DFT results

crystal & space group & functional & remark & result \\
\hline
Ti-Rh-Sn compound TiRhSn & F$\bar{4}$3m & r2SCAN & - & elastic shear modulus 34 GPa; Young's modulus E 95 GPa \\
cobalt zinc boride (Co$_{2}$Zn$_{2}$B) & C2/m & LDA & the magnetic order is undecided & net magnetization 0.17 μB per atom \\